| compound | space group | system | method | remark | result | experiment |
|---|---|---|---|---|---|---|
| TaMoRhPt | Pmmm, No. 47 | - | LDA | - | electronic density of states near the Fermi level (within about 0.2 eV) 0.527 states/eV per atom; avg. Fermi velocity vF 6.045 10⁵ m/s | - |
| Mo4SnPN2 | P-6m2, No. 187 | fixed Ti4SnPN2 cell | PBEsol | - | electronic density of states near the Fermi level (within about 0.2 eV) 0.772 states/eV per atom | - |
| LaNi5Al2 | I4/mmm, No. 139 | - | PBEsol | - | electronic density of states near the Fermi level (within about 0.2 eV) 0.420 states/eV per atom; VRH shear modulus G 44.55 GPa; isotropic Young's modulus in the Voigt–Reuss–Hill (VRH) scheme 120.1 GPa; elastic constant C11 210.0 GPa; elastic constant C12 77.37 GPa; elastic constant C13 110.0 GPa | - |
| AgCu | Pm-3m, No. 221 | fixed PdCu cell | vdW-DF3-opt2 | - | electronic density of states near the Fermi level (within about 0.2 eV) 0.289 states/eV per atom | - |
| NbPtSi | P4/nmm, No. 129 | - | TPSS | - | electronic density of states near the Fermi level (within about 0.2 eV) 0.506 states/eV per atom | - |
| Ti3N2 | R-3c | on the lattice of Zr3N2 | r2SCAN | - | electronic density of states near the Fermi level (within about 0.2 eV) 0.586 states/eV per atom | - |
| VPd2Pt | P4/mmm, No. 123 | -1.6% equibiaxial strain in (100) | HISS | doubtful: the cells may be in different spin or electronic states, so their differences needn't come from the stated change | electronic density of states near the Fermi level (within about 0.2 eV) 0.394 states/eV per atom; spin polarization near EF 10.32 %; max. atomic spin moment ms 1.911 μ_B; total energy per atom referenced to zero strain -8.445 meV per atom; average in-plane normal stress (+ tensile, − compressive) -3.527 GPa | - |
| TiW | Pmm2 | - | PBEsol | doubtful: the average over energy may be far from the value at the Fermi level itself, and can even change the other way | electronic density of states near the Fermi level (within about 0.2 eV) 0.896 states/eV per atom | - |
| Cu3Au-type MnPt3 | - | -0.8% equibiaxial strain in (110) | WC | - | electronic density of states near the Fermi level (within about 0.2 eV) 0.811 states/eV per atom; avg. Fermi velocity vF 4.084 10⁵ m/s; spin polarization near EF 26.10 %; max. atomic spin moment ms 3.762 μ_B | unstrained MnPt3 (Cu3Au type, Pm-3m): ordered moment 3.6 μB (for Mn, 77 K, atomically ordered) |
| MgTiPd2 | Fm-3m, No. 225 | - | LDA | - | electronic density of states near the Fermi level (within about 0.2 eV) 0.854 states/eV per atom; avg. Fermi velocity vF 3.776 10⁵ m/s | - |
| Sc2NiTl | P4/mmm | - | LDA | - | electronic density of states near the Fermi level (within about 0.2 eV) 0.652 states/eV per atom; avg. Fermi velocity vF 4.406 10⁵ m/s | - |
| MgPd4Zn2Ga | P4/mmm | - | BLYP | - | electronic density of states near the Fermi level (within about 0.2 eV) 0.358 states/eV per atom | - |
| Zr2NbC3 | I4/mmm | - | WC | - | electronic density of states near the Fermi level (within about 0.2 eV) 0.269 states/eV per atom | - |
| MgSc2Al | Fm-3m, No. 225 | fixed MgY2Al cell | rSCAN | - | electronic density of states near the Fermi level (within about 0.2 eV) 0.768 states/eV per atom; avg. Fermi velocity vF 3.241 10⁵ m/s | - |
| CsCl-type FeSi | - | - | LAK | - | electronic density of states near the Fermi level (within about 0.2 eV) 0.129 states/eV per atom | - |
| Sr2Au3Ge | R-3m, No. 166 | - | vdW-DF-cx | - | electronic density of states near the Fermi level (within about 0.2 eV) 0.402 states/eV per atom | - |
| Mo2ReSSe5 | Cm, No. 8 | -0.8% equibiaxial strain in (001) | mBEEF | - | electronic density of states near the Fermi level (within about 0.2 eV) 0.487 states/eV per atom | - |
| ReIr5 | Cmmm, No. 65 | - | WC | - | electronic density of states near the Fermi level (within about 0.2 eV) 0.781 states/eV per atom | - |
| Pb7Sn3 | C2/m, No. 12 | - | AM05 | - | electronic density of states near the Fermi level (within about 0.2 eV) 0.495 states/eV per atom | - |
| TaRu3B | Pm-3m, No. 221 | - | r2SCAN+rVV10 | - | electronic density of states near the Fermi level (within about 0.2 eV) 0.253 states/eV per atom | - |
| Ni2Ga2Sn | P-3m1 | -4.5% biaxial strain in the (0001) plane | r2SCAN | - | electronic density of states near the Fermi level (within about 0.2 eV) 0.270 states/eV per atom; total energy per atom referenced to zero strain 43.00 meV per atom; average in-plane normal stress (+ tensile, − compressive) -10.22 GPa | - |
| C54 TiGe2 | Fddd, No. 70 | uniaxially strained by -1% along [001] | TASK | - | electronic density of states near the Fermi level (within about 0.2 eV) 0.298 states/eV per atom | - |
| AuGeAs2 | C2/m | +3% biaxial strain in the (100) plane | r2SCAN | - | electronic density of states near the Fermi level (within about 0.2 eV) 0.295 states/eV per atom; avg. Fermi velocity vF 9.243 10⁵ m/s; total energy per atom referenced to zero strain 15.80 meV per atom; average in-plane normal stress (+ tensile, − compressive) 3.933 GPa | - |
| Ti3TaSi2 | Cmmm | - | MS1 | - | electronic density of states near the Fermi level (within about 0.2 eV) 0.738 states/eV per atom | - |
| PtCuAgZn | P4mm, No. 99 | - | PBEsol | - | electronic density of states near the Fermi level (within about 0.2 eV) 0.270 states/eV per atom; avg. Fermi velocity vF 9.274 10⁵ m/s; VRH shear modulus G 49.30 GPa; isotropic Young's modulus in the Voigt–Reuss–Hill (VRH) scheme 134.2 GPa; elastic constant C11 229.4 GPa; elastic constant C12 115.8 GPa | - |
| MoCu3Zn2 | P4/mmm | - | LAK | - | electronic density of states near the Fermi level (within about 0.2 eV) 0.417 states/eV per atom | - |
| YMgPd6 | P4/mmm, No. 123 | fixed CaMgPd6 cell | PBEsol | - | electronic density of states near the Fermi level (within about 0.2 eV) 0.923 states/eV per atom | - |
| Ni2CuIn3 | P-3m1, No. 164 | - | HSE06 | - | electronic density of states near the Fermi level (within about 0.2 eV) 0.228 states/eV per atom; VRH shear modulus G 42.62 GPa; isotropic Young's modulus in the Voigt–Reuss–Hill (VRH) scheme 114.1 GPa; elastic constant C11 184.7 GPa; elastic constant C12 89.44 GPa; elastic constant C13 79.97 GPa | - |
| CaScCu2Si2 | P-3m1, No. 164 | - | HSE06 | - | electronic density of states near the Fermi level (within about 0.2 eV) 0.339 states/eV per atom; VRH shear modulus G 52.36 GPa; isotropic Young's modulus in the Voigt–Reuss–Hill (VRH) scheme 128.6 GPa; elastic constant C11 195.1 GPa; elastic constant C12 38.73 GPa; elastic constant C13 46.99 GPa | - |
| PbSi4C4Sn | P3m1, No. 156 | - | PBEsol | - | electronic density of states near the Fermi level (within about 0.2 eV) 0.170 states/eV per atom | - |
| MoSi | P2_13, No. 198 | fixed VSi cell | HSE06 | - | electronic density of states near the Fermi level (within about 0.2 eV) 0.442 states/eV per atom | - |
| AuCuGaAl | Cmme, No. 67 | - | vdW-DF3-opt1 | - | electronic density of states near the Fermi level (within about 0.2 eV) 0.279 states/eV per atom | - |